We ran r2SCAN on orthorhombic MoW₃N₂ (Pmm2) and found that its mean bond length at the W site for 2-fold coordination is 2.131 angstrom.